HfSn₄S₄Se₆ (space group P3m1)
functional: rev-vdW-DF2
formation energy from the elements: -0.6 eV/atom

ordered AlP₀.₅As₀.₅ (space group P1)
functional: DFT-HSE06
formation energy from the elements: -0.7 eV/atom

Au-Cu compound Au₃Cu (space group Pmmn)
functional: DFT-PBEsol
formation energy from the elements: 0.0 eV/atom
lab value: Au3Cu (phase not stated): formation enthalpy -16.1 kJ/mol, or -0.0417 eV/atom (298 K)

Sc4In3Te (space group Cmmm)
functional: PET-OMat-S (machine-learned potential)
formation energy from the elements: -0.4 eV/atom